Computed values

[HSEsol] TiFePd2 (space group #139): magnetic moment per atom = 0.74 μ_B/atom
[DFT-PBEsol] Cu2Co3In3 (space group #189): magnetic moment per atom = 0.37 μ_B/atom
[DFT-PBEsol] Ta5Fe4Co (space group #123): magnetic moment per atom = 0.51 μ_B/atom
[DFT-r2SCAN] MnRuRhGa (space group #160), under an applied pressure of 3 GPa: magnetic moment per atom = 0.00 μ_B/atom
[PBEsol+SOC] LaCuF6 (space group #166): magnetic moment per atom = 0.25 μ_B/atom
[DFT-HSE06] MnRhNiIn (space group Pmmm): magnetic moment per atom = 1.23 μ_B/atom
[DFT-HSE06] Zr3VS2Se6 (space group #156): magnetic moment per atom = 0.08 μ_B/atom
[DFT-PBEsol] KNp2Te6 (space group #71), (001) plane strained biaxially by +1% (remark: doubtful: the k-mesh, or the interpolation on it, may be too coarse): magnetic moment per atom = 0.69 μ_B/atom
[DFT-r2SCAN] ZnNiN (space group P4/mmm), on the lattice of MgNiN: magnetic moment per atom = 0.27 μ_B/atom
[DFT-r2SCAN] Cr2PdS6 (space group #162), under an applied pressure of 2 GPa: magnetic moment per atom = 0.51 μ_B/atom
[WC] CrZrN2 (space group C2/m), spins parallel: magnetic moment per atom = 0.54 μ_B/atom
[WC] Au2CoSn (space group #123): magnetic moment per atom = 0.38 μ_B/atom
[DFT-r2SCAN] IrCo12Ga3 (space group P4/mmm): magnetic moment per atom = 1.27 μ_B/atom
[N12-SX] Cs2FeBrF6 (space group #139), opposite spins on successive (101) layers: magnetic moment per atom = 0.00 μ_B/atom
[DFT (LDA)] MnPt2Cd (space group #123): magnetic moment per atom = 0.00 μ_B/atom
[SOGGA] Ir2CoPdSi2 (space group #156): magnetic moment per atom = 0.12 μ_B/atom
[LDA+U] CsMnF6 (space group #166): magnetic moment per atom = 0.25 μ_B/atom
[DFT-HSE06] MnBeSe2 (space group I-42d), on the lattice of MgBeSe2: magnetic moment per atom = 1.25 μ_B/atom
[DFT-r2SCAN] RhPtNiGa (space group #216): magnetic moment per atom = 0.29 μ_B/atom
[PBEsol+SOC] Li4RuO4 (space group #87): magnetic moment per atom = 0.32 μ_B/atom
[r2SCAN+rVV10] C4H16Cl4FeN2 (space group #14), under an applied pressure of 2 GPa: magnetic moment per atom = 0.15 μ_B/atom
[PBEsol+SOC] CoAg (space group #11): magnetic moment per atom = 0.85 μ_B/atom
[DFT-HSE06] Na2ScTiO4 (space group #10), (001) biaxial strain, ε_∥ = +2.4%, ε_⊥ = 0: magnetic moment per atom = 0.12 μ_B/atom
[AM05+SOC] Fe3GaSn2 (space group #191) (remark: not the ground state): magnetic moment per atom = 0.86 μ_B/atom